At the r²SCAN level, a V_{Ca}× center in rhombohedral Ca2Rh3P (calcium rhodium phosphide) (space group R-3m, #166) (24-atom cell) shows a mean outward shift of the defect site's first shell of neighbours of -0.029 Å and a largest shift of a host atom of 0.450 Å.
At the r²SCAN level, TaNb3Sn2O12 (space group P1) shows a hole mass (harmonic mean over directions) of 1.016 m_e and an energy of mixing from Ta2SnO6 and Nb2SnO6 in the C2/c structure of 0.174 meV/atom.
At the HSE level, the (10-10) face of hexagonal IrZnGa intermetallic (space group P-62m, #189) (8.2 Å film) shows a density of states within about 0.2 eV of the Fermi level of 0.298 states/eV per atom.
At the TM level, monoclinic Ag2Cr2SbS6 (space group C2/m, #12) (remark: doubtful: it includes the strain energy of another functional's geometry) shows an energy of formation of -0.43 eV per atom.
According to r2SCAN+SOC, Ge substituting for Al (next to 8 Al and 4 Mg) in MgAl2 (space group Fddd) (1 in 16) (remark: doubtful: it includes the strain energy of another functional's geometry) has a substitution energy of 0.22 eV.
According to r2SCAN+rVV10, the (110) face of cubic RuRhZnSn intermetallic (space group F-43m, #216) (6.5 Å film) has a density of states within about 0.2 eV of the Fermi level of 0.604 states/eV per atom.
According to PET-OMat-S (machine-learned potential), the (010) face of orthorhombic ordered Mg0.5Cd0.5S (space group Pmc2_1, #26) (14.1 Å film) has a surface energy of 0.35 J/m².
According to r²SCAN, an Ag_{Pt}× center (site 3 of 5) in tetragonal Pt12AgZn3 intermetallic (space group P4/mmm, #123) (32-atom cell, from the pure elements) has a defect formation energy of 0.53 eV.
At the BEEF-vdW level, monoclinic Ga3B15P16O2 (space group Cm, #8) (close pair) (remark: doubtful: it includes the strain energy of another functional's geometry) shows an interaction energy of the pair (negative for attraction) of -2.380 eV.
At the PET-OMat-S (machine-learned potential) level, a V_{Se}× center in orthorhombic TaRb3S2Se2 (space group Fmm2, #42) (32-atom cell, from the pure elements) shows a defect formation energy of 3.84 eV.
According to DFT-LDA, orthorhombic ordered ScGa0.5Al0.5As2 (space group Amm2, #38) has a volume of 24.7 Å³ per atom.
At the HSEsol level, C substituting for P in Al6N5P (space group P31m) (1 in 6) shows a computed widest gap near the Fermi level of 3.302 eV, a computed gap between filled and empty levels of 1.007 eV, a net spin moment of the cell of 1 μB and a largest spin moment on one atom of 0.356 μB.
At the GGA-PBEsol level, Sb substituting for Bi (5-fold site) in SrPd2Bi2 (space group P-1) (1 in 12) shows a lattice constant a of 4.735 Å, a lattice constant b of 4.870 Å, a lattice constant c of 10.72 Å, a mean distance from the doped site to its 5 nearest neighbours of 2.650 Å and a change in volume per atom of -0.731 %.
According to LAK, cubic ordered LiHf0.75Ti0.25RhPb (space group P-43m, #215) has an energy of formation of -0.41 eV per atom.
At the MACE-MPA-0 (machine-learned potential) level, a neutral O vacancy in K2MgC2O6 (space group R-3m) (33-atom cell, from the pure elements) shows a defect formation energy of 5.23 eV.
According to r²SCAN, the (110) face of tetragonal ScZrAl intermetallic (space group I4mm, #107) (11.1 Å film) has a density of states within about 0.2 eV of the Fermi level of 0.959 states/eV per atom.
At the r2SCAN+D4 level, a F_{O} center in rhombohedral CuSr2O2Cl (space group R-3m, #166) (1 in 8) shows a substitution energy of 0.69 eV.
According to GGA-PBEsol, a Ti_{Ta} center in tetragonal TaMn2Ga intermetallic (space group P4/mmm, #123) (1 in 8) has a density of states within about 0.4 eV of the Fermi level of 0.689 states/eV per atom, a spin polarisation near the Fermi level of -57.62 %, a net spin moment of the cell of 17.51 μB and a largest spin moment on one atom of 1.354 μB.
At the GGA-PBEsol level, the (110) face of cubic HgTl intermetallic (space group Pm-3m, #221) (13.3 Å film) (remark: doubtful) shows a work function of 3.76 eV.
According to GGA-PBEsol, hexagonal Fe6GeGa (space group P-6m2, #187) has an energy of formation of -0.14 eV per atom.
At the r²SCAN level, CdZnGe2O6 (space group C2/c) shows an energy of formation of -1.71 eV per atom.
At the GGA-PBEsol level, trigonal Ga3N2P (space group P31m, #157) shows a computed gap between filled and empty levels of 0.108 eV.
At the GGA-PBEsol level, a Zr_{Co} center (site 1 of 2) in C14 Laves phase Co2Ta (1 in 24) shows a substitution energy of 1.03 eV.
At the GGA-PBEsol level, Rb2CaZn2Se2S2 (space group Cm) shows a shear modulus (Hill average) of 17.65 GPa, a Young's modulus (Hill average) of 44.08 GPa, a highest zone-centre vibration of the computed cell of 315.3 cm⁻¹, an energy of mixing from Rb2CaZn2Se4 and Rb2CaZn2S4 in the C2/m structure of 5.091 meV/atom, a Poisson's ratio (Hill average) of 0.249 and a longitudinal speed of sound in a polycrystal of 3.618 km/s.
At the GGA-PBEsol level, the (100) surface of MgZn5O6 (space group C2/m) (19.1 Å film) shows an ionization potential of 5.14 eV.
According to r²SCAN, a (110) film of Sr2V2O7 (about 12 Å thick (on the ordered crystal's own axes), with Se for the outermost O) has a computed smallest direct gap of 2.369 eV.
At the HISS level, tetragonal SrLa3Au4 intermetallic (space group P4/mmm, #123) shows a density of states within about 0.4 eV of the Fermi level of 0.592 states/eV per atom.
At the HISS level, the (11-20) surface of BaPtTeO6 (space group P312) (10.5 Å film) (remark: doubtful: the cells may differ in a second way, such as a distortion that only some of them made, so their differences needn't come from the stated change) shows an ionization potential of 7.26 eV.
At the r²SCAN level, a neutral Ta vacancy in Ti8Ta2C5 (space group P-1) (30-atom cell) shows a mean outward shift of the defect site's first shell of neighbours of 0.031 Å and a largest shift of a host atom of 0.126 Å.
At the r²SCAN level, orthorhombic Y3Sn7 intermetallic (space group Cmmm, #65) shows an energy of formation of -0.57 eV per atom.
At the GGA-PBEsol level, VFeGa (space group I4mm) shows a density of states within about 0.2 eV of the Fermi level of 0.590 states/eV per atom, a mean Fermi velocity of 1.984 10⁵ m/s, a shear modulus (Hill average) of 90.89 GPa, a Young's modulus (Hill average) of 237.1 GPa, an elastic constant C11 of 324.9 GPa and an elastic constant C12 of 123.7 GPa.
According to r²SCAN, the (10-10) face of hexagonal MgCuSb (magnesium copper antimonide) (space group P6_3mc, #186) (3.7 Å film) has a work function of 4.49 eV.